Computed values

When CH2C(CH)CH2 adsorbed on O-precovered Ru(0001) with 12.6 O atoms per nm² (surface cell area 1.59 nm²) is calculated with r2SCAN+rVV10//rev-vdW-DF2 (remark: the same calculation in rev-vdW-DF2 missed its lab check on clean surfaces; the clean surface's cell may differ in width), the change in E_ads with respect to the pristine surface (positive = less strongly bound) is 1.62 eV.